Computed values

- tetragonal MgS₄SnTl₂ [I4̄2m, no. 121]: DFT (PBEsol) hole conductivity effective mass (directional harmonic mean) 0.507 mₑ, G_VRH 14.06 GPa, VRH-averaged elastic modulus E 36.86 GPa, second-order elastic constant C11 53.02 GPa, second-order elastic constant C12 16.22 GPa, second-order elastic constant C13 17.33 GPa
- KNaZn2P2 [P-3m1]: WC hole conductivity effective mass (directional harmonic mean) 0.196 mₑ
- orthorhombic Ag₂GeS₄Si [Fmm2, no. 42]: DFT-LDA hole conductivity effective mass (directional harmonic mean) 0.616 mₑ
- trigonal BaGaOP [P3m1, no. 156]: r2SCAN meta-GGA hole conductivity effective mass (directional harmonic mean) 0.258 mₑ
- rhombohedral F₆HfHg [R3̄, no. 148]: SCAN+rVV10 (remark: doubtful: it relaxed to a cell whose proportions differ from the given one's by over 8%) hole conductivity effective mass (directional harmonic mean) 1.933 mₑ
- tetragonal Ag₂BeS₄Si [I4̄, no. 82]: EV93 hole conductivity effective mass (directional harmonic mean) 1.057 mₑ
- monoclinic Al₃AsInSb₃ [Cm, no. 8]: r2SCAN meta-GGA hole conductivity effective mass (directional harmonic mean) 0.184 mₑ, maximum zone-centre vibrational frequency of the computational cell 339.2 1/cm, energy relative to the composition-weighted average of In₄AsSb₃ and Al₄AsSb₃ in their I4̄2m forms 3.100 meV per atom
- K2HSeI [P21/m]: r2SCAN+D3(BJ)-ATM hole conductivity effective mass (directional harmonic mean) 1.518 mₑ, maximum zone-centre vibrational frequency of the computational cell 2363 1/cm
- rhombohedral ClSbSr₂ [R3̄m, no. 166]: r2SCAN meta-GGA hole conductivity effective mass (directional harmonic mean) 0.553 mₑ
- hexagonal FI₂La [P6₃/mmc, no. 194]: DFT-LDA hole conductivity effective mass (directional harmonic mean) 0.736 mₑ
- monoclinic CdO₄Sn₂Zn [Pm, no. 6]: optB88-vdW hole conductivity effective mass (directional harmonic mean) 0.661 mₑ
- CaInAsO [P63mc]: DFT (PBEsol) hole conductivity effective mass (directional harmonic mean) 0.197 mₑ, G_VRH 30.15 GPa, VRH-averaged elastic modulus E 77.42 GPa, second-order elastic constant C11 114.0 GPa, second-order elastic constant C12 45.57 GPa